Computed values

Q: What does SOGGA give for As4SO7 [P-1]?
A: The electron band mass is 1.12 m₀.

Q: What does r²SCAN give for Mg2Cd8SeSTe8 [P1, No. 1]?
A: The electron band mass is 0.12 m₀.

Q: What does GGA-PBEsol give for R-phase FeBiO3?
A: The electron band mass is 3.88 m₀.

Task: estimate the BEEF-vdW result for PtTiHfS6 [Cm, No. 8] (remark: doubtful).
Answer: electron band mass 0.78 m₀

Task: estimate the HSE result for PuTl2Cl6 [P-3m1, No. 164] (remark: doubtful).
Answer: electron band mass 4.15 m₀

Task: estimate the HSE result for BP [P63/mmc, No. 194] (ε_biax = -1.5% in the (0001) plane).
Answer: electron band mass 0.39 m₀
As measured, unstrained BP (zincblende, F-43m) has an electron mass of 0.67 m_e (300 K).

Task: estimate the GLLB-SC result for Ca2Sr2SiGe [Imma, No. 74] (ε_biax = -1.5% in the (001) plane).
Answer: electron band mass 0.41 m₀

Task: estimate the GGA-PBEsol result for Mg2CdZnTe4 [I-42m] (+1% biaxial strain in the (001) plane).
Answer: electron band mass 0.12 m₀

Task: estimate the MGGAC result for beta-CuRbC2 (remark: doubtful).
Answer: electron band mass 0.51 m₀

Q: What does GGA-PBEsol give for SnNa2MgS4 [I-4, No. 82]?
A: The electron band mass is 0.33 m₀.

Task: estimate the GGA-PBEsol result for CaBaAsBr [R-3m, No. 166].
Answer: electron band mass 0.65 m₀

Task: estimate the HSE06+D3 result for GaBN2 [P-6m2, No. 187].
Answer: electron band mass 0.81 m₀

Q: What does DFT-LDA give for InYCl6 [C2/c, No. 15]?
A: The electron band mass is 0.83 m₀.

Q: What does GLLB-SC give for Cd8Mg2S6TeSe3 [Pm, No. 6] (at 4 gigapascals)?
A: The electron band mass is 0.17 m₀.

Task: estimate the TASK result for Li3N [P6/mmm] (+2.4% biaxial strain in the (0001) plane, other dimensions held).
Answer: electron band mass 0.33 m₀

Q: What does r²SCAN give for brookite TiO2 (ε_biax = -1.5% in the (001) plane)?
A: The electron band mass is 1.22 m₀.
Experimentally, unstrained TiO2 (anatase, I41/amd) has an electron mass of 1 m_e (smallest effective mass, slightly oxygen-deficient).

Q: What does r2SCAN+rVV10 give for C3H3BrN2S3 [P21/m, No. 11] (remark: doubtful)?
A: The electron band mass is 3.42 m₀.

Q: What does r2SCAN+rVV10 give for NiFr2H4 [I4/mmm, No. 139]?
A: The electron band mass is 0.48 m₀.

Q: What does r²SCAN give for TeSeO4 [Ima2, No. 46] (ε_biax = -4.5% in the (100) plane)?
A: The electron band mass is 0.45 m₀.

Task: estimate the PBEsol+D3(BJ) result for C17H10N5O8Se4 [P-1, No. 2] (with the lattice vectors of C17H10N5O8S4).
Answer: electron band mass 5.93 m₀

Q: What does HSE give for AlSiO3 [P-31m, No. 162] (remark: doubtful)?
A: The electron band mass is 1.09 m₀.

Q: What does GGA-PBEsol give for AlInP2 [P-4m2, No. 115] (at 2 gigapascals)?
A: The electron band mass is 0.33 m₀.

Task: estimate the r2SCAN+rVV10 result for WSe2 [P-6m2, No. 187] (biaxially strained by +3% in the (0001) plane, cell otherwise fixed).
Answer: electron band mass 0.44 m₀

Task: estimate the r²SCAN result for PbZn2Se4 [I-4, No. 82].
Answer: electron band mass 0.08 m₀

Task: estimate the r²SCAN result for EuAgTeF [P4/nmm].
Answer: electron band mass 0.23 m₀

Q: What does r²SCAN give for RbCO [I4/mmm, No. 139]?
A: The electron band mass is 0.61 m₀.

Task: estimate the PBEsol+D3 result for C2H6S2 [P212121, No. 19] (+1.5% [100]/[010] shear strain).
Answer: electron band mass 1.40 m₀

Task: estimate the HSE06+D3 result for C4H10 [P21/c] (at 3 GPa) (remark: doubtful).
Answer: electron band mass 1.77 m₀

Q: What does AM05 give for SnMg2GeP4 [I-4, No. 82]?
A: The electron band mass is 0.15 m₀.

Q: What does GLLB-SC give for As2O3 [R3m, No. 160] (uniaxial strain ε = -2% along [1-100])?
A: The electron band mass is 0.47 m₀.

Task: estimate the r²SCAN result for Zn4Cd2S5Te [P3, No. 143] (ε_biax = -1.5% in the (0001) plane).
Answer: electron band mass 0.17 m₀

Q: What does DFT-LDA give for Ga2STe2 [Imm2, No. 44] (ε_biax = -1.5% in the (100) plane) (remark: doubtful)?
A: The electron band mass is 0.14 m₀.